Simulation summary

According to one-shot HSE06 on r2SCAN+rVV10 orbitals and geometries, a slab model of the monoclinic Hf0.5Zr0.5O2 (-111) surface (P21/c, free-standing, 6 cation layers) (alternating Hf/Zr cation planes, unpassivated, 2 Ga_Hf + 1 V_O per 44 Å² surface cell, dopants in the subsurface (second) cation layer) (remark: the same calculation in r2SCAN+rVV10 missed its lab check; includes a move of the O vacancy to the surface) has an energy change on moving Ga from the film's middle to the site, negative if favorable of -0.238 eV per Ga.